Simulation summary

tetragonal Dy2Ni2Sn (P4/mbm)
functional: r2SCAN
density: 9.58 g/cm³
energy above competing phases: 20 meV/atom
states at Fermi level: 0.55 per eV per atom

tetragonal Sc3MgCd4 (P4/mmm)
functional: r2SCAN
density: 5.87 g/cm³
energy above competing phases: 27 meV/atom
cohesive energy: 2.54 eV/atom
states at Fermi level: 0.53 per eV per atom

tetragonal ZnGaAlTe4 (I-4)
functional: r2SCAN
density: 5.16 g/cm³
energy above competing phases: 0 meV/atom
cohesive energy: 2.94 eV/atom

cubic ScW2 (Fd-3m)
functional: r2SCAN
density: 12.42 g/cm³
energy above competing phases: 86 meV/atom
cohesive energy: 6.57 eV/atom
states at Fermi level: 1.03 per eV per atom

tetragonal PrNi2Bi2 (P4/nmm)
functional: r2SCAN+rVV10
density: 10.47 g/cm³
states at Fermi level: 0.42 per eV per atom

cubic Li2NiGa (F-43m)
functional: r2SCAN
density: 4.77 g/cm³
energy above competing phases: 16 meV/atom
cohesive energy: 2.92 eV/atom
states at Fermi level: 0.43 per eV per atom

rhombohedral TiVN2 (R-3m)
functional: PBEsol
density: 5.95 g/cm³
energy above competing phases: 99 meV/atom
states at Fermi level: 0.54 per eV per atom

Y3InS6 (Cmc21)
functional: r2SCAN
density: 4.03 g/cm³
energy above competing phases: 13 meV/atom
cohesive energy: 5.23 eV/atom

tetragonal Sr5Mg4In4 (I4/m)
functional: r2SCAN
density: 3.93 g/cm³
cohesive energy: 2.32 eV/atom

Bi2SnSe4 (R-3m)
functional: rev-vdW-DF2
density: 7.08 g/cm³
energy above competing phases: -1 meV/atom

tetragonal NdMn4Al8 (I4/mmm)
functional: r2SCAN
density: 4.67 g/cm³
energy above competing phases: 9 meV/atom
states at Fermi level: 0.32 per eV per atom

Sr2SiS4 (P21/m)
functional: r2SCAN+rVV10
density: 3.26 g/cm³
energy above competing phases: -65 meV/atom
cohesive energy: 4.83 eV/atom
measured: density 3.23 g/cm³ (monoclinic, X-ray density)